formula, space group, case, theory, remark, result
Ni2GeSi(010) surface, Pmn2_1, 15.7 Å thick film, PBEsol, -, density of states within about 0.2 eV of the Fermi level 0.423 states/eV per atom
HfVO4, Cmmm, -, PBE, -, density of states within about 0.2 eV of the Fermi level 0.500 states/eV per atom; spin polarisation near the Fermi level 100 %; largest spin moment on one atom 1.028 μB
RuIrCo3(110) surface, I4mm, 7.4 Å thick film, PBE, -, density of states within about 0.2 eV of the Fermi level 1.396 states/eV per atom; spin polarisation near the Fermi level -26.74 %; largest spin moment on one atom 1.786 μB
TiNiSi2, Pmn2_1, -, r2SCAN, -, density of states within about 0.2 eV of the Fermi level 0.340 states/eV per atom
Al2Cu, P-3m1, -, r2SCAN+rVV10, -, density of states within about 0.2 eV of the Fermi level 0.252 states/eV per atom
Au2Cu(0001) surface, P-3m1, 19.8 Å thick film, PBEsol, "doubtful: the k-mesh, or the interpolation on it, may be too coarse", density of states within about 0.2 eV of the Fermi level 0.292 states/eV per atom
SnGe2(10-11) surface, P-3m1, "3.5 Å slab, dangling bonds saturated with H", PBE, doubtful, density of states within about 0.2 eV of the Fermi level 0.027 states/eV per atom
dihafnium sulfide(10-10) surface, P6_3/mmc, 5.9 Å thick film, PBE, -, density of states within about 0.2 eV of the Fermi level 1.235 states/eV per atom
ZrTiSi4(110) surface, F222, 4.3 Å thick film, PBEsol, -, density of states within about 0.2 eV of the Fermi level 0.444 states/eV per atom
WFe2Al, Fm-3m, "(110) surface, 8.3 Å film", PBE, not the ground state, density of states within about 0.2 eV of the Fermi level 0.760 states/eV per atom; spin polarisation near the Fermi level -39.03 %; largest spin moment on one atom 1.241 μB
CoCu(10-10) surface, P6_3/mmc, 8.5 Å thick film, PBEsol, -, density of states within about 0.2 eV of the Fermi level 0.921 states/eV per atom; spin polarisation near the Fermi level -61.44 %; largest spin moment on one atom 1.719 μB
β-tin silicon(110) surface, -, 6.7 Å thick film, WC, -, density of states within about 0.2 eV of the Fermi level 0.443 states/eV per atom
GeSi2C2Sn, Cm, -, PBEsol, -, density of states within about 0.2 eV of the Fermi level 0.109 states/eV per atom
α-ZrSi, Pnma, "(010) surface, 3.8 Å film", PBEsol, -, density of states within about 0.2 eV of the Fermi level 0.626 states/eV per atom
Li2CaSi(110) surface, P4/mmm, 7.5 Å thick film, PBEsol+D3(BJ), doubtful, density of states within about 0.2 eV of the Fermi level 0.633 states/eV per atom
TiTaRu2(110) surface, Fm-3m, 6.6 Å thick film, PBE, doubtful, density of states within about 0.2 eV of the Fermi level 0.759 states/eV per atom
bismuth arsenide, -, "(100) surface slab, ≈11-Å-thick layer", PBEsol, -, density of states within about 0.2 eV of the Fermi level 0.149 states/eV per atom
TiWC(11-20) surface, P3m1, 7.5 Å thick film, PBEsol, -, density of states within about 0.2 eV of the Fermi level 0.791 states/eV per atom
NbGa3(100) surface, I4/mmm, 7.5 Å thick film, PBE, -, density of states within about 0.2 eV of the Fermi level 0.537 states/eV per atom
WMoSi4(100) surface, C2/m, 15.6 Å thick film, PBEsol, -, density of states within about 0.2 eV of the Fermi level 0.301 states/eV per atom
Pt2GeSi, Pmma, "(100) surface, 4.9 Å film", LDA, -, density of states within about 0.2 eV of the Fermi level 0.184 states/eV per atom
niobium nitride, -, "(11-20) surface slab, thickness ~7 Å, V replacing the outermost Nb atoms", PBEsol, doubtful, density of states within about 0.2 eV of the Fermi level 0.388 states/eV per atom; largest spin moment on one atom 0.951 μB
CaAu2Cd(110) surface, Fm-3m, 7.3 Å thick film, r2SCAN, doubtful, density of states within about 0.2 eV of the Fermi level 0.368 states/eV per atom
HfSeTe, Cm, "nanosheet, 2L", PBE+D3(BJ), -, density of states within about 0.2 eV of the Fermi level 0.179 states/eV per atom